Calculated properties

Q: What does DFT (PBEsol) give for a (0 1 0) slab of silica (SiO2) in Cc (4.4 Å thick layer)?
A: The ionization energy is 8.31 eV.
In the lab, SiO2 (amorphous) shows an ionisation energy of 9.4 eV.

Task: estimate the PBE+D3(BJ) result for a neutral Al-on-Se antisite (AlSe) in Al2SeS in P-6m2 (32 atoms per supercell) (remark: doubtful: the moment doesn't fit the electron count, so bands are partly filled on this k-mesh).
Answer: net spin moment of the cell 0.782 μB and largest spin moment on one atom 0.037 μB

Task: estimate the r2SCAN+rVV10 result for a (10-10) slab of Ni6AuCu2Sn3 intermetallic in P-3m1 (10.9 Å thick layer).
Answer: density of states within about 0.2 eV of the Fermi level 0.585 states/eV per atom

Q: What does SCAN give for N-site C (CN) (site 1 of 4) in Nb3Mo3N4 (niobium molybdenum nitride) in P4mm (C doping level: 12.5%)?
A: The density of states within about 0.4 eV of the Fermi level is 0.345 states/eV per atom.

Task: estimate the DFT (PBE) result for a (1 1 0) slab of NiPdSi (nickel palladium silicide) in F-43m (7.8 Å thick layer).
Answer: work function 4.78 eV

Task: estimate the MACE-MPA-0 (machine-learned potential) result for S-site P (PS) in β-sodium disulfide in P63/mmc (substitution level 1/16).
Answer: substitution energy 1.29 eV

Q: What does DFT (r2SCAN) give for CaCu2O2 (calcium copper oxide) in I41/amd?
A: The volume is 13.1 Å³ per atom.

Q: What does PBEsol+D3(BJ) give for Ca2SeTe in R3m (remark: doubtful: it includes the strain energy of another functional's geometry)?
A: The formation energy is -1.45 eV per atom.

Task: estimate the DFT-LDA result for filled skutterudite Fe4LaP12 (remark: doubtful).
Answer: density of states within about 0.4 eV of the Fermi level 0.301 states/eV per atom

Task: estimate the PET-MAD-S 1.6+D3(BJ) (machine-learned potential) result for a neutral Te-on-Se antisite (site 2 of 2) in CsRbTeSe4 in Cm (28-atom cell, from the pure elements).
Answer: formation energy 0.17 eV

Q: What does PET-OMat-S (machine-learned potential) give for a neutral Ru vacancy (VRu) in RuPt2 intermetallic in Immm (supercell of 27 atoms, under platinum-rich conditions)?
A: The formation energy is 0.90 eV.

Task: estimate the DFT (PBE) result for willemite-II Si3N4 in I-43d.
Answer: theoretical widest gap near the Fermi level 4.088 eV and theoretical gap between filled and empty levels 4.088 eV
When Si3N4 (amorphous) is measured, the band gap is 5.0 eV (stoichiometric).